Simulation summary

* methylated a-SiO2 (SiOCH model) with 2.8 Si-CH3 and 1.4 OH per nm², tricarbonyl(trimethylenemethane)ruthenium adsorbed on a full inhibitor layer of (dimethylamino)trimethylsilane (bound by SiMe3(NMe2) + H* → SiC3H9* + C2H7N; 0.7 per nm²), surface cell area 1.45 nm², p = 10 Pa: transition-state theory on optB88-vdW//r²SCAN+rVV10 (remark: not checked against measurements; one patch of a glass that a learned potential made; the slab may have a lower form; with estimated vibrations) log10(equilibrium coverage) of the molecularly adsorbed species at 250 °C, as a fraction of sites and with reactions neglected -7.4
* HfCl4 adsorbed on hydroxylated monoclinic ZrO2(001), with 7.5 bridging OH per nm², coverage 0.93 per nm², intact: r²SCAN+rVV10 shortest bond length between an Cl atom of the adsorbate and an Zr atom of the surface 2.75 Å, shortest bond length between an Hf atom of the adsorbate and an O atom of the surface 2.05 Å, shortest H-bond distance r(H···Cl), surface O-H donor 2.37 Å, largest Δd(Hf-Cl) on adsorption 0.209 Å
* rhombohedral LaAlO3, tin substituting for lanthanum: r2SCAN d_min(Sn–O), q = +1 2.15 Å, tin displacement from the lattice site in the +1 charge state 0.53 Å, d_min(Sn–O), q = -1 2.57 Å, tin displacement from the lattice site in the -1 charge state 0.03 Å
* aqueous cleavage of the Si-Si bond of Si(SiH3)(CH3)(OH)-SiH3 (a cluster model of silicon with carbon) by water, adduct-free direct route in pure H₂O, 3 explicit waters in addition to the reactants: PBE0-D3(BJ)/SMD//B3LYP-D4 (remark: this method missed its lab check) G_rel of the reactant complex (RC) at 25 °C, with the infinitely separated reactants set to zero 7.6 kJ mol⁻¹, Gibbs energy change ΔG at 25 °C on going from the separate reactants to the first transition state (in which Si–O forms, Si–Si breaks and H is transferred) 105.6 kJ mol⁻¹, relative free energy of the post-cleavage intermediate carrying a new group on its center (25 °C, sum of isolated reactants set to zero) 79.3 kJ mol⁻¹, Gibbs free energy of the product complex relative to the separated reactants at 25 °C -69.3 kJ mol⁻¹
* water impurity in amorphous In2O3 (one extra H2O, in molecular form or as two OH groups), at a site beside a void where it rests at charge 0 as two hydroxyls, with O bonded to In at 2.18 Å, In at 2.22 Å, In at 2.27 Å, and O bonded to In at 2.19 Å, In at 2.20 Å, In at 2.35 Å, Fermi level at the conduction band minimum, against water vapour: HSE06 (relaxed in HSE06) (remark: a learned potential made the glass; not checked against measurements, and a related check on crystals missed; without dispersion; one site in one model) formation energy in charge state 0 -0.67 eV
* adsorbate-free Ru (0001) facet, Pt atom (bonded to 6 C, and to Ru of the surface) of intact adsorbed Pt(MeCp)Me3, adsorbed at an areal density of 0.99/nm²: PBEsol ΔSCF on r²SCAN+rVV10 geometries (remark: not checked against measurements; partly dissociated, with a bond stretched by over 18%; at best metastable, as a reacted form is lower; less sure for a transition metal in a compound) core-level Pt 4f7/2 binding-energy shift (relative to Pt bonded to 8 C in gaseous Pt(MeCp)Me3, after adding the adsorbate-free surface's work function) -0.76 eV
* h-BN, arsenic substituting for nitrogen: r²SCAN+rVV10 d_min(As–B), q = +1 1.92 Å, arsenic displacement from the lattice site in the +1 charge state 1.13 Å, d_min(As–B), q = 0 1.90 Å, arsenic displacement from the lattice site in the 0 charge state 1.06 Å, d_min(As–B), q = -1 1.93 Å, arsenic displacement from the lattice site in the -1 charge state 1.20 Å
* beta-Si3N4 [P63/m], aluminum substituting for silicon: r²SCAN with HSE06 band edges (remark: this method missed its lab check) most positive stable charge 0.00 e, lowest stable charge state -1 e
* bare (110) face of molybdenum, tetrakis(dimethylamido)hafnium adsorbed on a full inhibitor layer of butanethiol (bound by BuSH → C4H9S* + ½ H2; 5.9 per nm²), less one molecule per cell,, surface cell area 1.54 nm²: r²SCAN+rVV10 minimum interatomic distance between Hf of the adsorbed molecule and H of the inhibitor layer 3.19 Å, Δz of the precursor's Hf from the undisturbed layer's top heavy atom, positive above it 3.4 Å, net Bader charge on the adsorbed molecule 0.02 e
* PtSi [Pnma], (101) surface, outer planes as cut: Pt/Pt/Si/Si at depths of 0.0/0.1/0.2/0.9 Å, axes: 5.7 × 3.6 × 6.0 Å: rev-vdW-DF2 (remark: not checked against measurements) surface energy γ 1.48 J m⁻²
* gaseous Si(nPr)F3, name: trifluoro(propyl)silane: CCSD(T)//ωB97X-D3(BJ) (remark: not checked against measurements; the ion is at best metastable) E(neutral) − E(anion) at the anion's equilibrium geometry 1.58 eV
* amorphous Al2O3 with 7.2 OH per nm², F atom (bonded to Mo; accepting an H bond from O; F-Mo 1.95 Å) of intact adsorbed MoF6, coverage 0.90 per nm²: PBEsol ΔSCF on r²SCAN+rVV10 geometries (remark: not checked against measurements; one small patch, and a learned potential made the glass; the surface is metastable, as it has a lower form; includes a rearrangement of the slab; at best metastable, as a reacted form is lower; a bond of the surface opens) F 1s core-level shift with respect to Mo-bound F in gaseous MoF6 -3.61 eV
* uncovered TiN(100) vs. amorphous Si3N4 functionalized with NH2 at 4.3/nm² and NH at 4.3/nm², initial uptake of RuO4 after the inhibitor N,N-dimethylaniline (100 Pa; a full layer wherever it stays), precursor supplied at 10 Pa: transition-state theory on optB88-vdW//r²SCAN+rVV10 (no better than guessing on published processes) (remark: r2SCAN+rVV10 missed its lab check on sticking probabilities; first steps on ideal surfaces, not a film's selectivity; one patch of a glass that a learned potential made; the slab has a lower form; this approach missed its lab check on selectivity) log10 of the uptake rate on TiN(100) over that on Si3N4 at 150 °C 7.9, log10 of the uptake rate on TiN(100) over that on Si3N4 at 250 °C 7.3
* Ga-for-In substitution with H introduced near the bixbyite In2O3(001)/amorphous Al2O3 heterointerface, located in bixbyite-type In2O3 at a distance of 3.7 Å from interface 1: HSE06 (remark: one site in one model; not checked against measurements) binding energy relative to an isolated H atom (positive when bound) with the Fermi level at the valence band maximum of bixbyite In2O3 5.13 eV, H binding energy Eb (free-atom reference, positive if bound, EF at bixbyite In2O3 midgap) 3.83 eV, binding energy with respect to free atomic hydrogen for a Fermi level at the conduction-band edge of bixbyite-type In2O3 (positive means favourable) 2.53 eV
* Si, scandium in an interstitial position, ground-state configuration in each charge state: HSE06 (remark: the spin is unsure) ε(0/+1) − Ev 0.93 eV, pressure derivative of the (+1/0) level position above the valence-band maximum -17 meV/GPa, pressure coefficient of EC − ε(+1/0) 0 meV/GPa; vs experimental value: Si (Fd-3m): defect level below the conduction band = 0.21 eV (for Sc, donor, interstitial, DLTS)
* GaP, vacancy on the gallium sublattice neighboring hydrogen in an interstitial position, ground-state configuration in each charge state: HSE06 (remark: not checked against measurements) defect relaxation volume for q = 0 -2.5 Å³, strain derivative of the formation energy in charge state 0 under tensile biaxial strain in the (001) plane 16 meV/%, dE_f/dε for uniaxial stress ∥ [110] (ε > 0 in tension, q = 0, min. over orientations) -9 meV/%, strain derivative of the defect formation energy for uniaxial stress along [110] (tensile strain positive), charge state 0, maximum over defect orientations 24 meV/%
* fivefold-coordinated site on the α-AlF3 (01-12) surface, reaction Al* + 3 F* + en(g) → Al vacancy + AlF3(en)(g) (en = ethylenediamine) at a top Al atom (originally bonded to 5 F), 1.92 nm² supercell: HSE06-D3(BJ)//r²SCAN+rVV10 (remark: not checked against measurements) overall reaction energy per removed atom 3.14 eV
* InGaZnO4 in a low-density amorphous state at 5.53 g/cm³, Zn atom (bonded to 4 O; 3.14 Å from the defect) at interstitial H (charge -1; as H on metal; nearest metals Zn at 1.6 Å, Ga at 2.0 Å, Zn at 3.0 Å, Zn at 3.1 Å and In at 3.2 Å): r2SCAN (remark: such values missed their lab check; a learned potential made the glass; usually not the lowest form at this charge) C_Q (e²qQ/h) of ⁶⁷Zn 29.0 MHz, ηQ 0.55
* amorphous indium-zinc oxide (1:2 In:Zn), O atom (neighbours Zn at 1.95 Å (which has 4 O), Zn at 1.96 Å (4 O), Zn at 2.06 Å (5 O), In at 2.08 Å (3 O); 4.86 Å from the defect) at an O vacancy holding one H (charge 0; as H on metal; the missing O was bonded to 3 Zn; nearest metals Zn at 1.6 Å, Zn at 1.7 Å, Zn at 2.8 Å, Zn at 3.1 Å and In at 3.2 Å): r2SCAN (remark: a learned potential made the glass; this form is never the stable one in HSE06) local s spin magnetization inside the PAW sphere 0.004 electrons, α minus β p-electron population in the atom's PAW sphere 0.069 electrons
* BMe3 adsorbed on bare RuAl(110), coverage 1.00 per nm², intact: vdW-DF2 (remark: the same calculation in r2SCAN+rVV10 missed its lab check) adsorption energy, defined as E(adsorbate/surface) − E(surface) − E(free adsorbate) -0.42 eV
* AuCu3-type MgPd3, cell and coordinates from the r²SCAN meta-GGA: HSE06 average Fermi velocity 7.93 ×10⁵ m/s
* reactant complex of the gas-phase ligand exchange Ni(CH2CHCH2)Cp + AlCl3 → NiCpCl + Al(CH2CHCH2)Cl2, calculated as a singlet: ωB97M-V//ωB97X-D3(BJ) (remark: not checked against measurements; spin-contaminated) ΔH_298 with respect to the isolated reactants -66.1 kJ mol⁻¹
* the fifth transition state in the aqueous cleavage of the Si-N bond of Si(NH2)3-NHSiH3 (a cluster model of silicon nitride) by HF with HCl, 3 further explicit waters, etchant at 1 mol/L, its parts already together, associative path; at this point: H transfer: ωB97M-V/SMD//B3LYP-D4 Wiberg bond order (WBO) of the silicon–nitrogen bond to the leaving group 0.46, net atomic charge of the silicon centre from intrinsic atomic orbitals 1.77 e, IAO partial charge of the leaving nitrogen atom -0.94 e
* P21/c monoclinic phase of Hf0.25Zr0.75O2 with Sc dopants at 6.25% of cation sites and charge-neutralizing O vacancies at 1.56% of sites, 0 GPa, Zr23Hf7Sc2O63 quasirandom supercell, single configuration: LDA (remark: not checked against measurements) shortest axis of the pseudocubic unit cell 5.082 Å, pseudocubic lattice parameter bpc, with apc ≤ bpc ≤ cpc 5.161 Å, longest pseudocubic lattice constant 5.235 Å